DFT results

HSE06 gives LiFe2IO6 (R3) a calculated energy gap of 3.12 eV.
PBEsol predicts that Pb5ZnSe6 (C2/m) has an E_f of -0.49 eV/atom.
OFR2 predicts that Cu2SrSi (P63/mmc) has a N(E) within ~0.2 eV of E_F of 0.350 states/eV per atom.
r2SCAN gives AlB4N5 (I-4m2) an E_f of -1.22 eV/atom.
SevenNet-l3i5 (machine-learned potential) predicts that Ni3W (Pm-3n) has an energy difference ΔE with respect to the I4/mmm phase of 111.3 meV/atom.
HSE06 gives Cu3Pt4 (R3) an E_f of -0.17 eV/atom.
HSE06 gives Cd6SeSTe4 (C2) an E_f of -0.52 eV/atom.
LDA predicts that Ga3Al2Sb5 (C2) has a volume of 28.0 Å³/atom.
r2SCAN predicts that Cd6S3Se2Te (P-4m2) (remark: without LO-TO splitting) has an ω_max(Γ) of 271 cm-1.
r2SCAN gives SnCdAg2S4 (Pm) (uniaxial [100] strain of +3%) a calculated energy gap of 0.00 eV.
PBEsol predicts that InCuNi2 (I4/mmm) has a bulk modulus of 166 GPa.
r2SCAN gives wurtzite boron monophosphide ((0001) plane strained biaxially by -2%) a strain energy per atom of 15.05 meV/atom and a mean in-plane normal stress in the tension-positive convention of -10.58 GPa.